Simulation summary

FeNi3Ge4 in Pm, (11-1) surface by DFT-PBEsol -> surface formation energy 1.71 J m-2
Ca10Al6Si13N30 in P1, (001) surface by DFT-r2SCAN (remark: may be polar) -> surface formation energy 1.28 J m-2
sodium iron chromium sulfide (NaFeCr4S8) in F-43m, (311) slab by DFT-r2SCAN -> surface formation energy 0.63 J m-2
K2Hg(TeO3)2 in P-1, (01-2) surface by DFT-r2SCAN -> surface formation energy 0.20 J m-2
LuTaRu4Sn2 in P4/mmm, (001) surface by DFT-r2SCAN -> surface formation energy 2.15 J m-2
intermetallic Ni5Pt2(112) slab in C2/m by DFT-r2SCAN -> surface formation energy 1.88 J m-2
Fe4Rh3Ir9 in P-42m, (112) surface by DFT-r2SCAN -> surface formation energy 2.78 J m-2
tetragonal Mn2B(112) slab by DFT-r2SCAN -> surface formation energy 2.48 J m-2